Calculated properties

Task: estimate the PBEsol result for SnTi6Zn in P-6m2, #187 ((11-20) in-plane biaxial strain of -1%).
Answer: cell volume per atom 16.4 Å3/atom